crystal, symmetry, functional, wavelength of the dip in R(λ) [nm], reflectance at the dip [%]
Sc2Ni3Rh3, "Pmmm, No. 47", r2SCAN meta-GGA, 650, 53
CaBi2, "Cmcm, No. 63", r2SCAN+rVV10, 500, 52
La5Pd5Pt2, "C2/m, No. 12", r2SCAN meta-GGA, 500, 42
Ba2CaPd4Sb3, "P-4m2, No. 115", r2SCAN+rVV10, 520, 33
Sc3Pd4In4, Immm, r2SCAN meta-GGA, 450, 45
YScZnAl, "F-43m, No. 216", r2SCAN meta-GGA, 470, 50
IrIBr6, C2/m, r2SCAN+rVV10, 550, 16
InCrSeF2, P4/mmm, r2SCAN meta-GGA, 460, 14
LaPdGe, "I41md, No. 109", r2SCAN meta-GGA, 520, 37
Mn5NiRh4, "P4/mmm, No. 123", r2SCAN meta-GGA, 460, 43
Mg4Pd2PtAu, "R-3m, No. 166", r2SCAN meta-GGA, 500, 55
Sr3LaAl8, "P3m1, No. 156", r2SCAN meta-GGA, 390, 55
Mg2NbIr3, "Cmmm, No. 65", r2SCAN meta-GGA, 530, 49
Mg3Zn2Sn, "P4/mmm, No. 123", r2SCAN meta-GGA, 560, 72
HoCuP2, "P4/nmm, No. 129", r2SCAN meta-GGA, 450, 36
CaScSe2, P4/nmm, r2SCAN meta-GGA, 610, 6
Y6GeC2S3, "C2/m, No. 12", r2SCAN meta-GGA, 430, 26
Fe5IrPt2, I4/mmm, r2SCAN meta-GGA, 440, 52
AcPt2Pb, "Pmma, No. 51", r2SCAN meta-GGA, 390, 44
Ca2Rh3Ga, "R-3m, No. 166", r2SCAN meta-GGA, 720, 59
BaAuAl, "P213, No. 198", r2SCAN meta-GGA, 580, 50
Ti4Ru7Sb6, "Im-3m, No. 229", r2SCAN meta-GGA, 670, 51
Nb2NiTe5, Cmcm, r2SCAN+rVV10, 440, 34
Sc2BiSe, R-3m, r2SCAN meta-GGA, 690, 37
Ti2AuC, "R-3m, No. 166", r2SCAN meta-GGA, 620, 36
MgRu6As4, "P-6m2, No. 187", r2SCAN meta-GGA, 480, 43
Mg3Rh2In2, "R-3m, No. 166", r2SCAN meta-GGA, 440, 45
La7Bi2SbN2, "I4/mmm, No. 139", r2SCAN+rVV10, 650, 26
Sr2IrZn, "R3m, No. 160", r2SCAN+rVV10, 530, 42
V8N, "P42/mnm, No. 136", r2SCAN meta-GGA, 540, 53
La2Au4GeBi, P-3m1, r2SCAN meta-GGA, 540, 46
WCrIr6, "P4/mmm, No. 123", r2SCAN meta-GGA, 720, 59